Calculated properties

* BaCdO2 (space group #152): DFT-HSE06 single-crystal elastic constant C33 100.7 GPa, single-crystal elastic constant C44 19.75 GPa, Voigt-Reuss-Hill Poisson ratio ν_VRH 0.373, polycrystalline longitudinal elastic wave velocity v_l 4.178 km/s, speed of sound (shear waves, polycrystal) 1.882 km/s, elastic Debye temperature θ_D 234.4 K
* AlSnTe3 (space group #162): rVV10 single-crystal elastic constant C33 31.38 GPa, single-crystal elastic constant C44 1.32 GPa, Voigt-Reuss-Hill Poisson ratio ν_VRH 0.366
* Rh3CuAl2 (space group P4/mmm): DFT-PBEsol single-crystal elastic constant C33 303.4 GPa, single-crystal elastic constant C44 125.2 GPa, Drude ħω_p (rms average over x, y and z) 4.946 eV, unscreened plasma energy in the basal plane 5.266 eV, c-axis Drude plasma frequency 4.234 eV, direction-averaged ρλ 11.04 10⁻¹⁶ Ω m²
* CHf3N2 (space group #189): DFT-PBEsol single-crystal elastic constant C33 646.5 GPa, single-crystal elastic constant C44 51.05 GPa, Drude ħω_p (rms average over x, y and z) 4.644 eV, unscreened plasma energy in the basal plane 4.215 eV, c-axis Drude plasma frequency 5.402 eV, direction-averaged ρλ 9.356 10⁻¹⁶ Ω m²
* CaCdGe (space group P4/nmm): DFT-PBEsol single-crystal elastic constant C33 100.4 GPa, single-crystal elastic constant C44 30.96 GPa, Voigt-Reuss-Hill Poisson ratio ν_VRH 0.248, polycrystalline longitudinal elastic wave velocity v_l 4.243 km/s, speed of sound (shear waves, polycrystal) 2.456 km/s, elastic Debye temperature θ_D 285.3 K
* BCaRh2Zn2 (space group #123): HISS single-crystal elastic constant C33 184.3 GPa, single-crystal elastic constant C44 45.78 GPa, Voigt-Reuss-Hill Poisson ratio ν_VRH 0.252, polycrystalline longitudinal elastic wave velocity v_l 5.678 km/s, speed of sound (shear waves, polycrystal) 3.272 km/s, elastic Debye temperature θ_D 431.4 K
* CaGaLiNi (space group #160): DFT-HSE06 single-crystal elastic constant C33 51.37 GPa, single-crystal elastic constant C44 19.06 GPa, Voigt-Reuss-Hill Poisson ratio ν_VRH 0.304, polycrystalline longitudinal elastic wave velocity v_l 4.420 km/s, speed of sound (shear waves, polycrystal) 2.344 km/s, elastic Debye temperature θ_D 292.7 K
* CuGeIn2Sr (space group #107): DFT-PBEsol single-crystal elastic constant C33 115.8 GPa, single-crystal elastic constant C44 37.31 GPa, Drude ħω_p (rms average over x, y and z) 4.725 eV, unscreened plasma energy in the basal plane 5.396 eV, c-axis Drude plasma frequency 2.958 eV, direction-averaged ρλ 20.11 10⁻¹⁶ Ω m²
* CaGeF6 (space group R-3): DFT-PBEsol single-crystal elastic constant C33 41.59 GPa, single-crystal elastic constant C44 27.01 GPa, Voigt-Reuss-Hill Poisson ratio ν_VRH -0.019, polycrystalline longitudinal elastic wave velocity v_l 3.228 km/s, speed of sound (shear waves, polycrystal) 2.303 km/s, elastic Debye temperature θ_D 299.7 K
* Cl4K2S (space group #139): PBE0 single-crystal elastic constant C33 22.49 GPa, single-crystal elastic constant C44 5.15 GPa, Voigt-Reuss-Hill Poisson ratio ν_VRH 0.268, polycrystalline longitudinal elastic wave velocity v_l 3.249 km/s, speed of sound (shear waves, polycrystal) 1.830 km/s, elastic Debye temperature θ_D 194.1 K
* Ag2NiAl3 (space group P4/mmm): DFT-PBEsol single-crystal elastic constant C33 134.4 GPa, single-crystal elastic constant C44 60.98 GPa, Drude ħω_p (rms average over x, y and z) 6.202 eV, unscreened plasma energy in the basal plane 6.462 eV, c-axis Drude plasma frequency 5.646 eV, direction-averaged ρλ 14.01 10⁻¹⁶ Ω m²
* CuNaSe (space group #187): DFT-PBEsol single-crystal elastic constant C33 47.23 GPa, single-crystal elastic constant C44 8.90 GPa, Voigt-Reuss-Hill Poisson ratio ν_VRH 0.306, polycrystalline longitudinal elastic wave velocity v_l 3.963 km/s, speed of sound (shear waves, polycrystal) 2.097 km/s, elastic Debye temperature θ_D 256.0 K
* Ta2Mo3C2N3 (space group P-6m2): DFT-PBEsol single-crystal elastic constant C33 810.6 GPa, single-crystal elastic constant C44 202.5 GPa, Voigt-Reuss-Hill Poisson ratio ν_VRH 0.246, polycrystalline longitudinal elastic wave velocity v_l 7.554 km/s, speed of sound (shear waves, polycrystal) 4.386 km/s, elastic Debye temperature θ_D 664.5 K
* HLiPt (space group #123): BEEF-vdW single-crystal elastic constant C33 101.7 GPa, single-crystal elastic constant C44 27.97 GPa, Drude ħω_p (rms average over x, y and z) 5.857 eV, unscreened plasma energy in the basal plane 6.179 eV, c-axis Drude plasma frequency 5.152 eV, direction-averaged ρλ 15.40 10⁻¹⁶ Ω m²
* S2V3 (space group #139): HSE06+D3(BJ) (remark: doubtful: it relaxed to a cell whose proportions differ from the given one's by over 8%) single-crystal elastic constant C33 173.9 GPa, single-crystal elastic constant C44 71.04 GPa, Voigt-Reuss-Hill Poisson ratio ν_VRH 0.186
* AgGa2Pd2Sc (space group #164): DFT-PBEsol single-crystal elastic constant C33 144.5 GPa, single-crystal elastic constant C44 38.14 GPa, Voigt-Reuss-Hill Poisson ratio ν_VRH 0.356, polycrystalline longitudinal elastic wave velocity v_l 4.555 km/s, speed of sound (shear waves, polycrystal) 2.156 km/s, elastic Debye temperature θ_D 286.8 K